We ran SevenNet-0 (machine-learned potential) on Ni2Co3RuSi4 (Fmm2) and found that its E_form is -0.45 eV atom⁻¹.

When Rh3Al4 (R-3m) is calculated with MS2 (remark: doubtful: it includes the strain energy of another functional's geometry), the E_form is -0.90 eV atom⁻¹.

When Sn4PbCdSe6 (C2/m) is calculated with MS-B86bl, the E_form is -0.37 eV atom⁻¹.

When Sc3Ir2Hg3 (P-62m) is calculated with HSE06, the E_form is -0.72 eV atom⁻¹.

When ZnTiN2 (I-42d) is calculated with MACE-MPA-0 (machine-learned potential), the E_form is -0.90 eV atom⁻¹.

When ordered Sc2Te0.75Se2.25 (C2) is calculated with HSE06, the E_form is -1.83 eV atom⁻¹.

We ran SevenNet-0 (machine-learned potential) on ordered Hg0.4Mg0.6Se (R3m) and found that its E_form is -0.82 eV atom⁻¹.

When In2AlN2As (P3m1) is calculated with PET-OMat-S (machine-learned potential), the E_form is -0.17 eV atom⁻¹.

We ran MACE-MPA-0 (machine-learned potential) on Hf4InC2Sb (P-6m2) and found that its E_form is -0.78 eV atom⁻¹.

When Ni2PdIn2 (P3m1) is calculated with PBEsol, the E_form is -0.20 eV atom⁻¹.

We ran mBEEF on Ba4AsTe2I (I4/mmm) and found that its E_form is -1.89 eV atom⁻¹.

We ran SCAN+rVV10 on CoIn3Ni4 (P4/mmm) (remark: doubtful: it includes the strain energy of another functional's geometry) and found that its E_form is -0.05 eV atom⁻¹.

We ran rVV10 on TaMoRu3Co3 (P-4m2) (remark: doubtful: it includes the strain energy of another functional's geometry) and found that its E_form is -0.08 eV atom⁻¹.

We ran mBEEF on LaY2RhPd2Si3 (Amm2) and found that its E_form is -0.93 eV atom⁻¹.

When Ca2ReRh3 (R-3m) is calculated with RPA@r2SCAN (remark: doubtful: it includes the strain energy of another functional's geometry), the E_form is -0.22 eV atom⁻¹.

We ran LAK on AgAlSe2 (P42/m) and found that its E_form is -0.68 eV atom⁻¹.